Simulation summary

| formula | symmetry | method | N(E) within ~0.2 eV of EF [states/eV per atom] |
|---|---|---|---|
| δ′-Ti2N | I41/amd | PBEsol | 0.411 |